DFT results

Ca2Cu4GaGe3 (P-4m2) by r2SCAN → real permittivity ε′ at 633 nm -9.4, imaginary permittivity ε″ at 633 nm 13
CaPtSb (P-6m2) by r2SCAN → real permittivity ε′ at 633 nm 2.4, imaginary permittivity ε″ at 633 nm 7.7